Calculated properties

PET-OMat-S (machine-learned potential) predicts that SrAuAg2 (R3m) has a shear modulus (VRH average) of 17.65 GPa, a polycrystalline Young's modulus (Hill) of 46.51 GPa, a single-crystal elastic constant C11 of 92.36 GPa, a single-crystal elastic constant C12 of 46.25 GPa, a single-crystal elastic constant C13 of 21.21 GPa and a single-crystal elastic constant C33 of 49.92 GPa.
PET-OMat-S (machine-learned potential) gives neutral antisite silver on the tin sublattice (AgSn) in Ag2SnSb (P21/m) (32-atom cell, from the pure elements) a defect formation enthalpy ΔH_f of 0.34 eV.
GGA-PBEsol gives Nb2Mn3Pd (P63/mmc) a N(E) within ~0.4 eV of E_F of 0.985 states/eV per atom.
PET-MAD-S 1.6 (machine-learned potential) gives a neutral indium-site vacancy (VIn) in In2GaP2As (I-4m2) (30-atom cell, from the pure elements) a defect formation enthalpy ΔH_f of 3.88 eV.